{"compound": "Ir-Pd compound Ir8Pd", "space_group": "I4/mmm", "method": "r²SCAN", "absorption of a small sphere in water (400 to 700 nm) [μm²/μm³]": 6.9, "absorption of a small sphere in water (700 to 1350 nm) [μm²/μm³]": 1.8}
{"compound": "magnesium niobium selenide (MgNb3Se6)", "space_group": "P6322", "method": "r²SCAN", "absorption of a small sphere in water (400 to 700 nm) [μm²/μm³]": 8.3, "absorption of a small sphere in water (700 to 1350 nm) [μm²/μm³]": 0.48}
{"compound": "V-Fe-Ru-Ga compound VFeRuGa", "space_group": "F-43m", "method": "r²SCAN", "absorption of a small sphere in water (400 to 700 nm) [μm²/μm³]": 6.5, "absorption of a small sphere in water (700 to 1350 nm) [μm²/μm³]": 1.6}
{"compound": "Au4In3Sn", "space_group": "I4/mmm", "method": "r²SCAN", "absorption of a small sphere in water (400 to 700 nm) [μm²/μm³]": 6.6, "absorption of a small sphere in water (700 to 1350 nm) [μm²/μm³]": 2.1}
{"compound": "La-Ni-Zn-Ga compound LaNiZn2Ga", "space_group": "P4/mmm", "method": "r²SCAN", "absorption of a small sphere in water (400 to 700 nm) [μm²/μm³]": 15, "absorption of a small sphere in water (700 to 1350 nm) [μm²/μm³]": 4.5}
{"compound": "Mo-Cr compound Mo6Cr7", "space_group": "R-3m", "method": "r²SCAN", "absorption of a small sphere in water (400 to 700 nm) [μm²/μm³]": 8.1, "absorption of a small sphere in water (700 to 1350 nm) [μm²/μm³]": 3.1}
{"compound": "La-Au compound LaAu2", "space_group": "P6/mmm", "method": "r²SCAN", "absorption of a small sphere in water (400 to 700 nm) [μm²/μm³]": 33, "absorption of a small sphere in water (700 to 1350 nm) [μm²/μm³]": 4.8}
{"compound": "YSeS", "space_group": "P21/c", "method": "r²SCAN", "absorption of a small sphere in water (400 to 700 nm) [μm²/μm³]": 15, "absorption of a small sphere in water (700 to 1350 nm) [μm²/μm³]": 1.6}